rev-vdW-DF2 predicts that a (100)-oriented surface of B2InMn2 (Cmmm) (4.3 Å thick) (remark: doubtful) has a work function of 4.71 eV.

PBE gives a (100)-oriented surface of MoSi4W (Cmmm) (9.1 Å thick) a work function of 4.29 eV.

PBEsol gives the (010) surface of ZrTi2FeNi2 (P21/m) (6.2 Å film) (remark: doubtful) a work function of 4.02 eV.

r2SCAN predicts that a (11-20)-oriented film of AlGeSr (≈11-Å-thick layer, indices in the ordered crystal's lattice basis) has a work function of 3.74 eV.

r2SCAN predicts that a (010)-oriented surface of NbP2Ta (Pc) (9.4 Å thick) has a work function of 3.77 eV.

r2SCAN+rVV10 predicts that a sheet of HfSnSe4 (P2/m) (2 layers) has a work function of 6.17 eV.

PBEsol predicts that a (100)-oriented surface of GeHfNiSi (Pmn21) (3.9 Å thick) has a work function of 4.53 eV.

LDA gives Cl replacing Te (ClTe) (6-fold site) in a sheet of GeIn2Te4 (with 6.25% chlorine) a work function of 5.06 eV.

r2SCAN gives a (110)-oriented film of Cu2InLa (roughly 7 Å in thickness, outermost In sites occupied by Pd) a work function of 3.03 eV.

PBEsol gives a (100)-oriented surface of AuSb2Sn2 (Aea2) (9.9 Å thick) a work function of 4.24 eV.

r2SCAN predicts that the (010) surface of W4Mo (Fmmm) (8.9 Å film) has a work function of 4.87 eV.

PBE predicts that a (110)-oriented surface of CoMoTa2 (Fm-3m) (8.9 Å thick) has a work function of 4.58 eV.

r2SCAN gives a (001)-oriented surface of InSe4Ta4Te4 (F-43m) (5.5 Å thick) a work function of 4.67 eV.

rev-vdW-DF2 gives a (11-20)-oriented surface of Ba2N (R-3m) (9.9 Å thick) a work function of 2.45 eV.

PBE gives a (11-20)-oriented surface of LiNiOS (P3m1) (4.5 Å thick) a work function of 5.05 eV.

SCAN predicts that a (10-10)-oriented surface of InN3Sc2 (P-3m1) (5.6 Å thick) has a work function of 2.89 eV.

LDA predicts that a (010)-oriented surface of CGe2Si2Sn (Imm2) (7.7 Å thick) has a work function of 5.05 eV.

LDA predicts that a (0001)-oriented surface of Al3Cu2 (P-3m1) (15.0 Å thick) has a work function of 4.41 eV.

In experiments on NiSi (Pnma), the work function is 4.84 eV. PBEsol predicts that the (100) surface of NiSi (Pmmn) (8.9 Å film) has a work function of 4.83 eV.

revPBE predicts that a (010)-oriented surface of HfN2Zr (C2/m) (4.8 Å thick) has a work function of 2.83 eV.

r2SCAN predicts that a (100)-oriented surface of Si2TiZr (Pmn21) (5.6 Å thick) has a work function of 3.89 eV.

PBEsol predicts that the (001) surface of Nb2VCN2 (I4/mmm) (6.7 Å film) has a work function of 3.18 eV.

PBE predicts that a nanosheet of HfS2Te2Zr has a work function of 5.04 eV.

r2SCAN predicts that a (11-20)-oriented surface of MoNW (R3m) (7.2 Å thick) has a work function of 4.18 eV.